DFT results

Compound, Symmetry, System, Functional, Remark, Result, observed
CaAg4Zn2, I4/mmm, -, HISS, -, density of states within about 0.2 eV of the Fermi level 0.258 states/eV per atom, -
β-MoGe2, -, -0.8% uniaxial strain along [001], WC, -, density of states within about 0.2 eV of the Fermi level 0.213 states/eV per atom; mean Fermi velocity 3.916 10⁵ m/s, -
Hf2V2N3, I4/mmm, -, r2SCAN meta-GGA, -, density of states within about 0.2 eV of the Fermi level 0.509 states/eV per atom, -
2H-TaS2, -, -1.5% uniaxial strain along [11-20], HSE06+D3(BJ), -, "density of states within about 0.2 eV of the Fermi level 0.588 states/eV per atom; energy relative to the unstrained cell 2.580 meV/atom; uniaxial stress, positive in tension -3.170 GPa", -
AlZr, P-3m1, -, HSE06 hybrid DFT, -, density of states within about 0.2 eV of the Fermi level 0.462 states/eV per atom; mean Fermi velocity 6.396 10⁵ m/s, -
MgScCuPt, P4mm, -, r2SCAN meta-GGA, -, "density of states within about 0.2 eV of the Fermi level 0.474 states/eV per atom; Drude plasma energy (mean over directions) 6.126 eV; Drude plasma energy (in the basal plane) 5.984 eV; Drude plasma energy (along c) 6.401 eV; resistivity times mean free path, ρλ (mean over directions) 9.875 10⁻¹⁶ Ω m²; resistivity times mean free path, ρλ (in the basal plane) 10.65 10⁻¹⁶ Ω m²", -
D019 Fe3Ga, P63/mmc, -0.8% uniaxial strain along [0001], DFT (PBEsol), -, "density of states within about 0.2 eV of the Fermi level 0.780 states/eV per atom; spin polarisation near the Fermi level 17.85 %; largest spin moment on one atom 2.140 μB; energy relative to the unstrained cell 0.620 meV/atom; uniaxial stress, positive in tension -2.081 GPa", "unstrained Fe3Ga (Fm-3m): ordered moment = 2.18 μB (for Fe, 298 K, site D)"
NbCuAg, P63/mmc, -, DFT (PBEsol), -, density of states within about 0.2 eV of the Fermi level 0.352 states/eV per atom, -
La3Bi2Se, Immm, on the lattice of La3Bi2Te, SG4, -, density of states within about 0.2 eV of the Fermi level 0.390 states/eV per atom, -
TaTiFe4, F-43m, -, DFT (PBEsol), -, density of states within about 0.2 eV of the Fermi level 1.488 states/eV per atom; spin polarisation near the Fermi level -12.44 %; shear modulus (Hill average) 96.91 GPa; Young's modulus (Hill average) 235.3 GPa; elastic constant C11 241.3 GPa; elastic constant C12 85.26 GPa, -
Ta4Ru3Al, P4/mmm, -, r2SCAN meta-GGA, -, density of states within about 0.2 eV of the Fermi level 0.820 states/eV per atom, -
VMo2CrO6, R3, -, DFT (PBEsol), -, density of states within about 0.2 eV of the Fermi level 0.452 states/eV per atom; shear modulus (Hill average) 98.08 GPa; Young's modulus (Hill average) 263.5 GPa; elastic constant C11 339.1 GPa; elastic constant C12 235.2 GPa; elastic constant C13 221.0 GPa, -
GaGeSi6, R3, -, HSE06 hybrid DFT, -, density of states within about 0.2 eV of the Fermi level 0.154 states/eV per atom, -
Sc3Pt2Al, Immm, -1% biaxial strain in the (001) plane, HSE06 hybrid DFT, -, "density of states within about 0.2 eV of the Fermi level 0.465 states/eV per atom; energy relative to the unstrained cell 2.078 meV/atom; mean in-plane stress, positive in tension -1.801 GPa", -
PdIn, P6/mmm, -, HSE06 hybrid DFT, -, density of states within about 0.2 eV of the Fermi level 0.377 states/eV per atom; energy relative to the P213 structure 54.38 meV/atom, -
ScV2N, Cmmm, -, DFT (PBEsol), -, "density of states within about 0.2 eV of the Fermi level 0.934 states/eV per atom; mean Fermi velocity 2.216 10⁵ m/s; shear modulus (Hill average) 56.44 GPa; Young's modulus (Hill average) 151.5 GPa; Drude plasma energy (mean over directions) 3.511 eV; resistivity times mean free path, ρλ (mean over directions) 11.49 10⁻¹⁶ Ω m²", -
TiW6Ga, Amm2, -, r2SCAN meta-GGA, "doubtful: the average over energy may be far from the value at the Fermi level itself, and can even change the other way", density of states within about 0.2 eV of the Fermi level 0.634 states/eV per atom, -
W2Nb2CN, P3m1, -, BEEF-vdW, -, density of states within about 0.2 eV of the Fermi level 0.513 states/eV per atom, -
Pd3Cu5, Cmmm, "+2.4% uniaxial strain along [001], other dimensions held", HSEsol, -, "density of states within about 0.2 eV of the Fermi level 0.250 states/eV per atom; energy relative to the unstrained cell 4.964 meV/atom; uniaxial stress, positive in tension 5.238 GPa", -
RuRh2Pt, I4/mmm, -, r²SCAN+SOC, -, density of states within about 0.2 eV of the Fermi level 1.070 states/eV per atom; mean Fermi velocity 4.505 10⁵ m/s, -
PtCu, Pmmn, on the lattice of PtPd, rMS-RPBEl, -, density of states within about 0.2 eV of the Fermi level 0.964 states/eV per atom; mean Fermi velocity 3.325 10⁵ m/s, -
SrCoAl6, P4/mmm, -, WC, -, density of states within about 0.2 eV of the Fermi level 0.416 states/eV per atom, -
NbTiCN, R3m, at 7.5 GPa, rSCAN, -, density of states within about 0.2 eV of the Fermi level 0.328 states/eV per atom; mean Fermi velocity 6.628 10⁵ m/s, -
Ti3TaAl4, C2, -, r²SCAN+SOC, "doubtful: the average over energy may be far from the value at the Fermi level itself, and can even change the other way", density of states within about 0.2 eV of the Fermi level 0.697 states/eV per atom, -